Simulation summary

monoclinic ZrO2 (#14), vanadium replacing zirconium, M_tot = 0 μ_B at q = +1, M_tot = 1 μ_B at q = 0; DD-r²SCAN + one-dimensional multiphonon theory with HSE06 coupling (remark: the host also self-traps holes; depends on where the coupling is taken; such values missed their lab check badly, and real capture can be far faster); direct multiphonon hole capture cross-section at 300 K, charge state 0: 1.2e-17 cm²
diamond cubic Si (Fd-3m), Te on Si's site next to interstitial C, net spin 0 μB at charge +2 and 1 μB at charge +1; DD-r²SCAN + one-dimensional multiphonon theory with HSE06 coupling (remark: the carrier changes its orbital on the way; such values missed their lab check badly, and real capture can be far faster); direct multiphonon hole capture cross-section at 300 K, charge state +1: 2.7e-20 cm²
alpha-Al2O3, Al_i center, overall spin moment 1 μB when the defect charge is 0, 0 μB when it is -1, metastable arrangement when it is 0; DD-r²SCAN + one-dimensional multiphonon theory with HSE06 coupling (remark: from an extrapolated curve; such values missed their lab check badly, and real capture can be far faster); electron capture cross-section σ_n at 300 K via direct multiphonon emission, defect charge q = 0 before capture: 7.9e-15 cm²
HfO2 (Pca21), W on Hf's site, net spin 3 μB at charge -1 and 2 μB at charge -2; DD-r²SCAN + one-dimensional multiphonon theory with HSE06 coupling (remark: one charge is never the lowest (negative U); from an extrapolated curve; such values missed their lab check badly, and real capture can be far faster); electron capture cross-section σ_n at 300 K via direct multiphonon emission, defect charge q = -1 before capture: 2.2e-16 cm²